| Crystal | Symmetry | System | Theory | Remark | Result | lab value |
|---|---|---|---|---|---|---|
| Ba$_2$Au | No. 164 | - | PET-OMAD-S (machine-learned potential) | without LO-TO splitting | maximum zone-center phonon frequency (no LO-TO splitting) 118 cm⁻¹ | - |
| NaF3 | R-3m | - | WC | - | ΔE$_f$ -1.30 eV atom⁻¹ | - |
| Hf2Ir2BiSb | P-4m2 | - | r²SCAN | without LO-TO splitting | maximum zone-center phonon frequency (no LO-TO splitting) 191 cm⁻¹ | - |
| ZrPt2 | Immm | on the lattice of NbPt2 | PET-MAD-S 1.6 (machine-learned potential) | - | lowest zone-center optical phonon frequency (negative if imaginary) 97.77 cm⁻¹ | - |
| InAl$_2$P$_3$ | No. 44 | +2.4% isotropic strain within the (001) plane | SevenNet-0 (machine-learned potential) | - | strain energy 8.514 meV atom⁻¹; direction-averaged in-plane stress σ$_{ip}$ (positive for tension) 2.517 GPa | - |
| HfNbS2Te2 | P3m1 | - | optPBE-vdW | - | atomic volume 26.0 Å^3/atom | - |
| ZrCo$_2$P$_2$ | No. 164 | at 1.5 GPa | r²SCAN | - | a-axis lattice constant 3.634 Å; cell length c 6.034 Å; mass density 6.522 g/cm3; mean nearest-neighbour distance 2.268 Å; shortest Co–neighbor distance in the first coordination shell 2.167 Å; distance from cobalt to the furthest atom in its first coordination sphere 2.185 Å | - |
| CaN$_6$ | No. 70 | - | r²SCAN+D3(BJ) | - | ΔE$_f$ -0.25 eV atom⁻¹ | formation enthalpy 14.6 kJ/mol |